cubic V6AlSn in Pm-3, No. 200 / SevenNet-0 (machine-learned potential) / longitudinal acoustic velocity (polycrystalline average): 5.648 km s⁻¹ / S-wave velocity of the polycrystalline material: 2.669 km s⁻¹ / ΘD (elastic): 365.7 K
Zr4Ni5Ag3Sn4 in P-43m / PET-OMat-S (machine-learned potential) / longitudinal acoustic velocity (polycrystalline average): 4.245 km s⁻¹ / S-wave velocity of the polycrystalline material: 1.654 km s⁻¹ / ΘD (elastic): 216.0 K
CrInF6 in R-3 / GGA-PBEsol / longitudinal acoustic velocity (polycrystalline average): 3.910 km s⁻¹ / S-wave velocity of the polycrystalline material: 2.564 km s⁻¹ / ΘD (elastic): 354.7 K
tetragonal Ta2FeCu in P4/mmm, No. 123 / r²SCAN / longitudinal acoustic velocity (polycrystalline average): 4.507 km s⁻¹ / S-wave velocity of the polycrystalline material: 1.946 km s⁻¹ / ΘD (elastic): 267.6 K
cubic V2Ti2O7 in Fd-3m, No. 227 / CHGNet 0.3.0 (machine-learned potential) / longitudinal acoustic velocity (polycrystalline average): 7.665 km s⁻¹ / S-wave velocity of the polycrystalline material: 3.453 km s⁻¹ / ΘD (elastic): 531.2 K
orthorhombic Mn5Ni7 in Cmmm, No. 65 / GGA-PBEsol (remark: doubtful) / longitudinal acoustic velocity (polycrystalline average): 6.017 km s⁻¹ / S-wave velocity of the polycrystalline material: 3.437 km s⁻¹ / ΘD (elastic): 514.9 K
CeNi in Pm-3m / r²SCAN / longitudinal acoustic velocity (polycrystalline average): 3.359 km s⁻¹ / S-wave velocity of the polycrystalline material: 0.902 km s⁻¹ / ΘD (elastic): 114.0 K
cubic LaLi5 in F-43m, No. 216 / PET-OMAD-S (machine-learned potential) / longitudinal acoustic velocity (polycrystalline average): 3.230 km s⁻¹ / S-wave velocity of the polycrystalline material: 1.457 km s⁻¹ / ΘD (elastic): 169.4 K
orthorhombic Na2CoS2 in Ibam, No. 72 / GGA-PBEsol / longitudinal acoustic velocity (polycrystalline average): 4.604 km s⁻¹ / S-wave velocity of the polycrystalline material: 2.433 km s⁻¹ / ΘD (elastic): 302.1 K
orthorhombic CoPt in Pnma, No. 62 / GGA-PBEsol / longitudinal acoustic velocity (polycrystalline average): 4.800 km s⁻¹ / S-wave velocity of the polycrystalline material: 2.372 km s⁻¹ / ΘD (elastic): 337.4 K
monoclinic MgVS2 in C2/m, No. 12 / r²SCAN / longitudinal acoustic velocity (polycrystalline average): 6.952 km s⁻¹ / S-wave velocity of the polycrystalline material: 4.123 km s⁻¹ / ΘD (elastic): 530.2 K
Ru2CoAl in P4/mmm / optPBE-vdW / longitudinal acoustic velocity (polycrystalline average): 6.153 km s⁻¹ / S-wave velocity of the polycrystalline material: 3.253 km s⁻¹ / ΘD (elastic): 459.5 K
cubic LiLuNiPb in F-43m, No. 216 / PET-OMat-S (machine-learned potential) / longitudinal acoustic velocity (polycrystalline average): 3.677 km s⁻¹ / S-wave velocity of the polycrystalline material: 2.149 km s⁻¹ / ΘD (elastic): 272.7 K
cubic Pd7Ag in Fm-3m, No. 225 / GFN1-xTB (tight binding) / longitudinal acoustic velocity (polycrystalline average): 3.896 km s⁻¹ / S-wave velocity of the polycrystalline material: 1.211 km s⁻¹ / ΘD (elastic): 162.2 K
cubic ErOH in F-43m, No. 216 / MACE-MPA-0 (machine-learned potential) (remark: doubtful: the cell is unstable against strain in DFT) / longitudinal acoustic velocity (polycrystalline average): 5.014 km s⁻¹ / S-wave velocity of the polycrystalline material: 2.799 km s⁻¹ / ΘD (elastic): 412.2 K
orthorhombic Mg3GeS2Se2 in Cmmm, No. 65 / GGA-PBEsol / longitudinal acoustic velocity (polycrystalline average): 5.753 km s⁻¹ / S-wave velocity of the polycrystalline material: 3.367 km s⁻¹ / ΘD (elastic): 413.7 K
tetragonal Co2PtPd in P4/nmm, No. 129 / GGA-PBEsol / longitudinal acoustic velocity (polycrystalline average): 5.314 km s⁻¹ / S-wave velocity of the polycrystalline material: 2.872 km s⁻¹ / ΘD (elastic): 408.1 K
cubic Au7Co in Fm-3m, No. 225 / SevenNet-l3i5 (machine-learned potential) (remark: not the ground state) / longitudinal acoustic velocity (polycrystalline average): 3.213 km s⁻¹ / S-wave velocity of the polycrystalline material: 1.064 km s⁻¹ / ΘD (elastic): 139.3 K
Mg3Cu3As4 in P-43m / PET-OMat-S (machine-learned potential) / longitudinal acoustic velocity (polycrystalline average): 4.327 km s⁻¹ / S-wave velocity of the polycrystalline material: 1.914 km s⁻¹ / ΘD (elastic): 235.8 K
face-centered cubic nickel / SevenNet-l3i5 (machine-learned potential) / longitudinal acoustic velocity (polycrystalline average): 6.065 km s⁻¹ / S-wave velocity of the polycrystalline material: 3.090 km s⁻¹ / ΘD (elastic): 465.9 K [observed: longitudinal speed of sound = 5600 m/s (298 K), transverse speed of sound = 2.96 km/s (293 K, isotropic solid), Debye temperature = 456 K (calorimetric, specific-heat curve fitting)]
cubic Hf4BO3 in Pm-3m, No. 221 / SevenNet-0 (machine-learned potential) / longitudinal acoustic velocity (polycrystalline average): 5.107 km s⁻¹ / S-wave velocity of the polycrystalline material: 2.408 km s⁻¹ / ΘD (elastic): 346.7 K
Gd3Pb7 in Cmmm, on the lattice of Gd3Sn7 / GGA-PBEsol / longitudinal acoustic velocity (polycrystalline average): 3.272 km s⁻¹ / S-wave velocity of the polycrystalline material: 1.733 km s⁻¹ / ΘD (elastic): 196.3 K
tetragonal Fe2Co5Ni in I4/mmm, No. 139 / r²SCAN / longitudinal acoustic velocity (polycrystalline average): 5.991 km s⁻¹ / S-wave velocity of the polycrystalline material: 3.083 km s⁻¹ / ΘD (elastic): 462.2 K
BaBiO3 in Pm-3m, at 2 GPa / PET-OMAD-S (machine-learned potential) / longitudinal acoustic velocity (polycrystalline average): 5.023 km s⁻¹ / S-wave velocity of the polycrystalline material: 2.748 km s⁻¹ / ΘD (elastic): 360.1 K